Crystal & Space group & Functional & Density of states at the Fermi level with spin-orbit coupling [per eV per atom] \\
\hline
ZrTi$_2$Ir$_2$In$_3$ & Amm2, No. 38 & r2SCAN meta-GGA & 0.25 \\